Computed values

Within rev-vdW-DF2, Al(N(CH3)2)Cp adsorbed on Al-terminated RuAl(100) is found to have a Bader charge on the adsorbate (net) of 0.14 e, a work-function difference between the surface with and without the adsorbate, one adsorbate per 1.07 nm² of -0.42 eV and a highest harmonic wavenumber of the adsorbate of 3135 cm⁻¹.
Within rev-vdW-DF2, CH₃CH₂C adsorbed on Si-terminated IrSi(011) (axes b < a < c) is found to have a Bader charge on the adsorbate (net) of -0.09 e, a work-function difference between the surface with and without the adsorbate, one adsorbate per 1.57 nm² of -0.46 eV and a highest harmonic wavenumber of the adsorbate of 3025 cm⁻¹.
CH3N(CH2)NH2 adsorbed on Ru(0001) was studied in rev-vdW-DF2, where its Bader charge on the adsorbate (net) equals -0.12 e, its work-function difference between the surface with and without the adsorbate, one adsorbate per 1.02 nm² equals -1.40 eV and its highest harmonic wavenumber of the adsorbate equals 3336 cm⁻¹.
Within rev-vdW-DF2, the Al(N(CH₃)₂)3F surface species on the Al-terminated (110) facet of Al₃Ti is found to have a Bader charge on the adsorbate (net) of -1.13 e, a work-function difference between the surface with and without the adsorbate, one adsorbate per 1.87 nm² of -0.46 eV and a highest harmonic wavenumber of the adsorbate of 3070 cm⁻¹.
Within rev-vdW-DF2, CCCC adsorbed on Al/Rh-terminated RhAl(110) is found to have a Bader charge on the adsorbate (net) of -1.68 e, a work-function difference between the surface with and without the adsorbate, one adsorbate per 1.01 nm² of 0.03 eV and a highest harmonic wavenumber of the adsorbate of 1756 cm⁻¹.
Within r2SCAN+rVV10, acetone adsorbed on bare W(110) (coverage 0.88 per nm², intact) is found to have a Bader charge on the adsorbate (net, positive for electron loss) of -0.99 e and a change in work function on adsorption (ΔΦ) of -0.65 eV.
Within rev-vdW-DF2, H2 adsorbed on Ir(111) precovered with 5.8 CO per nm² (1.03 nm² cell) is found to have a Bader charge on the adsorbate (net) of -0.01 e, a ΔΦ_ads of -0.04 eV and a highest harmonic wavenumber of the adsorbate of 4243 cm⁻¹.
HNMe2 adsorbed on β-Si3N4(0001) with 6.0 F and 6.0 NH per nm² (coverage 0.67 per nm², intact) was studied in r2SCAN+rVV10, where its Bader charge on the adsorbate (net, positive for electron loss) equals 0.06 e and its adsorption-induced change in vacuum level, ΔE_vac equals -0.34 eV.
Al(CH3)Cp adsorbed on Al-terminated Al3Ta(110) was studied in rev-vdW-DF2, where its Bader charge on the adsorbate (net) equals -0.29 e, its work-function difference between the surface with and without the adsorbate, one adsorbate per 1.4 nm² equals -0.36 eV and its highest harmonic wavenumber of the adsorbate equals 3133 cm⁻¹.
Within r2SCAN+rVV10, atomic O adsorbed on α-cristobalite SiO2(101) with 4.9 Cl per nm² (coverage 0.61 per nm²) (remark: at best metastable, as a reacted form is lower in r2SCAN+rVV10; a bond of the surface opens) is found to have a Bader charge on the adsorbate (net, positive for electron loss) of -0.86 e, an adsorption-induced change in vacuum level, ΔE_vac of 0.02 eV and a magnitude of the net Hirshfeld spin moment on the adsorbate of 0.00 μB.
Within rev-vdW-DF2, BH₃ adsorbed on Rh(111) with an Cl precoverage of 4.0 nm⁻² (1.01 nm² cell) is found to have a Bader charge on the adsorbate (net) of -0.06 e, a ΔΦ_ads of 0.05 eV and a highest harmonic wavenumber of the adsorbate of 1895 cm⁻¹.
Within r2SCAN+rVV10, trimethyl(pyrrolidino)silane adsorbed on hydroxylated monoclinic HfO2(-111), with 2.3 terminal OH and 2.3 bridging OH per nm² (coverage 0.76 per nm², intact) is found to have a Bader charge on the adsorbate (net, positive for electron loss) of 0.07 e and an adsorption-induced change in vacuum level, ΔE_vac of -0.67 eV.
SiClOCH₃ surface species on a NbSi₂(101̄2) slab with silicon termination was studied in rev-vdW-DF2, where its Bader charge on the adsorbate (net) equals -0.23 e, its work-function difference between the surface with and without the adsorbate, one adsorbate per 1.53 nm² equals -0.30 eV and its highest harmonic wavenumber of the adsorbate equals 3045 cm⁻¹.
Within r2SCAN+rVV10, HfCl4 adsorbed on Ge(110), with one H on each top Ge atom (coverage 0.74 per nm², intact) is found to have a Bader charge on the adsorbate (net, positive for electron loss) of -0.03 e and an adsorption-induced change in vacuum level, ΔE_vac of 0.19 eV.
TiCpCl2 adsorbed on Al-terminated γ-TiAl(110) was studied in rev-vdW-DF2, where its Bader charge on the adsorbate (net) equals -0.75 e, its work-function difference between the surface with and without the adsorbate, one adsorbate per 1.37 nm² equals -0.15 eV and its highest harmonic wavenumber of the adsorbate equals 3166 cm⁻¹.
Ta(NtBu)(NEt2)3 adsorbed on amorphous Al2O3 with 7.2 OH per nm² (coverage 0.45 per nm², intact) was studied in r2SCAN+rVV10 (remark: one small patch, and a learned potential made the glass; the surface is metastable, as it has a lower form; at best metastable, as a reacted form is lower in r2SCAN+rVV10), where its Bader charge on the adsorbate (net, positive for electron loss) equals 0.05 e and its adsorption-induced change in vacuum level, ΔE_vac equals -0.02 eV.
Hf(N(CH3)2)2(NH3)Cp adsorbed on Hf/N-terminated HfN(100) was studied in rev-vdW-DF2 (remark: the program warned about an electronic state), where its Bader charge on the adsorbate (net) equals -0.81 e, its work-function difference between the surface with and without the adsorbate, one adsorbate per 1.54 nm² equals -0.71 eV and its highest harmonic wavenumber of the adsorbate equals 3472 cm⁻¹.
Within rev-vdW-DF2, atomic Cu adsorbed on Al-terminated θ-CuAl2(001) precovered with 4.1 CH3 per nm² (1.46 nm² cell) (remark: the surface itself rearranges; an adsorbed atom has sunk below the surface) is found to have a Bader charge on the adsorbate (net) of -1.39 e, a ΔΦ_ads of -0.01 eV and a highest harmonic wavenumber of the adsorbate of 189 cm⁻¹.
SiHMe3 adsorbed on TiN(111), with a full layer of O in the places of the next N, and H on one O in three (coverage 1.08 per nm², intact) was studied in r2SCAN+rVV10 (remark: an idealized termination), where its Bader charge on the adsorbate (net, positive for electron loss) equals 0.02 e and its change in work function on adsorption (ΔΦ) equals 0.21 eV.
Ta(NH3)Cl4 adsorbed on N-terminated ε-TaN(10-11) was studied in rev-vdW-DF2 (remark: some starts fell apart, so it may be short-lived), where its Bader charge on the adsorbate (net) equals -0.71 e, its work-function difference between the surface with and without the adsorbate, one adsorbate per 1.12 nm² equals -0.64 eV and its highest harmonic wavenumber of the adsorbate equals 3449 cm⁻¹.
Within rev-vdW-DF2, a cyclo[CH(SiI)CHCHCHCH] adsorbate on tetragonal MoSi₂(112) with Si termination is found to have a Bader charge on the adsorbate (net) of -1.17 e, a work-function difference between the surface with and without the adsorbate, one adsorbate per 1.24 nm² of -0.39 eV and a highest harmonic wavenumber of the adsorbate of 3105 cm⁻¹.
Within rev-vdW-DF2, Co(C₂H₅)Cl adsorbed on the Al/Co-terminated CoAl(110) surface (remark: the program warned about an electronic state) is found to have a Bader charge on the adsorbate (net) of -0.56 e, a work-function difference between the surface with and without the adsorbate, one adsorbate per 0.91 nm² of -0.28 eV and a highest harmonic wavenumber of the adsorbate of 3014 cm⁻¹.
CH₂CNC on Co(0001) was studied in rev-vdW-DF2, where its Bader charge on the adsorbate (net) equals -0.97 e, its work-function difference between the surface with and without the adsorbate, one adsorbate per 0.85 nm² equals -0.06 eV and its highest harmonic wavenumber of the adsorbate equals 3056 cm⁻¹.
Co(CO)2 adsorbed on Si-terminated CoSi2(111) was studied in rev-vdW-DF2, where its Bader charge on the adsorbate (net) equals -0.48 e, its work-function difference between the surface with and without the adsorbate, one adsorbate per 1.12 nm² equals 0.32 eV and its highest harmonic wavenumber of the adsorbate equals 2016 cm⁻¹.